{"formula": "spinel CoCr2O4", "sg": "Fd-3m", "case": "double counting: following, bands: pbesol, kelvin: 600", "xc": "PBEsol+DMFT at 600 K", "magnetic-ion contribution to the states at the poorer edge of that gap [%]": 68}
{"formula": "Fe3O5", "sg": "P21/c", "case": "double counting: following, bands: pbesol, kelvin: 600", "xc": "PBEsol+DMFT at 600 K", "magnetic-ion contribution to the states at the poorer edge of that gap [%]": 15}
{"formula": "zircon-type CrHoO4", "case": "double counting: following, kelvin: 600", "xc": "PBEsol+DMFT at 600 K", "remark": "4f levels left out", "magnetic-ion contribution to the states at the poorer edge of that gap [%]": 0.00}
{"formula": "rock-salt NiO", "case": "double counting: following, kelvin: 600", "xc": "PBEsol+DMFT at 600 K", "magnetic-ion contribution to the states at the poorer edge of that gap [%]": 0.00}
{"formula": "Ruddlesden-Popper MnSr2O4", "case": "double counting: following, bands: pbesol, kelvin: 600", "xc": "PBEsol+DMFT at 600 K", "magnetic-ion contribution to the states at the poorer edge of that gap [%]": 62}
{"formula": "FeSiO4", "sg": "C2/c", "case": "double counting: following, bands: pbesol, kelvin: 600", "xc": "PBEsol+DMFT at 600 K", "magnetic-ion contribution to the states at the poorer edge of that gap [%]": 45}
{"formula": "layered perovskite MoSr2O4", "xc": "PBEsol+DMFT at 600 K", "magnetic-ion contribution to the states at the poorer edge of that gap [%]": 0.00}
{"formula": "Fe9O14", "sg": "P21/c", "case": "double counting: following, bands: pbesol, kelvin: 600", "xc": "PBEsol+DMFT at 600 K", "magnetic-ion contribution to the states at the poorer edge of that gap [%]": 6}
{"formula": "NiMgBO4", "sg": "Pnma", "case": "double counting: following, bands: pbesol, kelvin: 600", "xc": "PBEsol+DMFT at 600 K", "magnetic-ion contribution to the states at the poorer edge of that gap [%]": 46}
{"formula": "2H-CrS2", "sg": "P63/mmc", "case": "double counting: following, bands: pbesol, kelvin: 600", "xc": "PBEsol+DMFT at 600 K", "magnetic-ion contribution to the states at the poorer edge of that gap [%]": 0.00}
{"formula": "NiRb3O2", "sg": "P41212", "xc": "PBEsol+DMFT at 600 K", "magnetic-ion contribution to the states at the poorer edge of that gap [%]": 53}
{"formula": "CrHoTeO6", "sg": "P-31c", "xc": "PBEsol+DMFT at 600 K", "remark": "4f levels left out", "magnetic-ion contribution to the states at the poorer edge of that gap [%]": 65}
{"formula": "CrO5P", "sg": "Pnma", "case": "double counting: following, kelvin: 600", "xc": "PBEsol+DMFT at 600 K", "magnetic-ion contribution to the states at the poorer edge of that gap [%]": 61}
{"formula": "1T-VS2", "xc": "r²SCAN+DMFT at 600 K", "magnetic-ion contribution to the states at the poorer edge of that gap [%]": 0.00}
{"formula": "RuNiZnO4", "sg": "Imm2", "xc": "PBEsol+DMFT at 600 K", "magnetic-ion contribution to the states at the poorer edge of that gap [%]": 0.00}
{"formula": "MoCaNa2O4", "sg": "Pmn21", "case": "double counting: following, bands: pbesol, kelvin: 600", "xc": "PBEsol+DMFT at 600 K", "magnetic-ion contribution to the states at the poorer edge of that gap [%]": 64}
{"formula": "Cr2TeO6", "sg": "P42/mnm", "case": "double counting: following, kelvin: 600", "xc": "PBEsol+DMFT at 600 K", "magnetic-ion contribution to the states at the poorer edge of that gap [%]": 49}
{"formula": "Fe5O8", "sg": "P-1", "case": "double counting: following, bands: pbesol, kelvin: 600", "xc": "PBEsol+DMFT at 600 K", "magnetic-ion contribution to the states at the poorer edge of that gap [%]": 13}
{"formula": "MoMg2O4", "sg": "Fd-3m", "case": "double counting: following, bands: pbesol, kelvin: 600", "xc": "PBEsol+DMFT at 600 K", "magnetic-ion contribution to the states at the poorer edge of that gap [%]": 73}
{"formula": "beta-MnO2", "case": "double counting: following, bands: pbesol, kelvin: 600", "xc": "PBEsol+DMFT at 600 K", "magnetic-ion contribution to the states at the poorer edge of that gap [%]": 64}
{"formula": "MoTiCrO6", "sg": "P21/c", "xc": "PBEsol+DMFT at 600 K", "magnetic-ion contribution to the states at the poorer edge of that gap [%]": 67}
{"formula": "FeRuB2O6", "sg": "R-3", "case": "double counting: following, kelvin: 600", "xc": "PBEsol+DMFT at 600 K", "magnetic-ion contribution to the states at the poorer edge of that gap [%]": 78}
{"formula": "MoMgNa2O4", "sg": "Pmn21", "case": "double counting: following, bands: pbesol, kelvin: 600", "xc": "PBEsol+DMFT at 600 K", "magnetic-ion contribution to the states at the poorer edge of that gap [%]": 77}
{"formula": "Mo2NiO6", "sg": "Pbcn", "case": "double counting: following, bands: r2scan, kelvin: 600", "xc": "r²SCAN+DMFT at 600 K", "magnetic-ion contribution to the states at the poorer edge of that gap [%]": 74}
{"formula": "Mo2MnO4", "sg": "Fd-3m", "case": "double counting: following, bands: pbesol, kelvin: 600", "xc": "PBEsol+DMFT at 600 K", "magnetic-ion contribution to the states at the poorer edge of that gap [%]": 84}
{"formula": "FeBi2O6", "sg": "P-3", "case": "double counting: following, bands: pbesol, kelvin: 600", "xc": "PBEsol+DMFT at 600 K", "magnetic-ion contribution to the states at the poorer edge of that gap [%]": 0.00}
{"formula": "CoZnCa3O6", "sg": "R-3c", "case": "double counting: following, kelvin: 600", "xc": "PBEsol+DMFT at 600 K", "magnetic-ion contribution to the states at the poorer edge of that gap [%]": 74}
{"formula": "LiAlV2S6", "sg": "C2", "case": "double counting: following, bands: r2scan, kelvin: 600", "xc": "r²SCAN+DMFT at 600 K", "magnetic-ion contribution to the states at the poorer edge of that gap [%]": 69}
{"formula": "PrCoO3", "sg": "Cmcm", "case": "double counting: following, kelvin: 600", "xc": "PBEsol+DMFT at 600 K", "remark": "4f levels left out", "magnetic-ion contribution to the states at the poorer edge of that gap [%]": 69}
{"formula": "hexagonal ScMnO3", "case": "double counting: following, bands: pbesol, kelvin: 600", "xc": "PBEsol+DMFT at 600 K", "magnetic-ion contribution to the states at the poorer edge of that gap [%]": 62}